DFT results

LuScLa2O6 [P4/mmm, no. 123] by GGA-PBE → volume 14.3 Å³/atom
Al4N3Sb [P3m1, no. 156], 2 GPa by r²SCAN → volume 14.0 Å³/atom
NbSSe [P-3m1, no. 164] by PBE+D3(BJ) → volume 20.0 Å³/atom
NbCrS2Se2 [P2/m, no. 10], -2.4% uniaxial deformation along [010] by rev-vdW-DF2 → volume 19.3 Å³/atom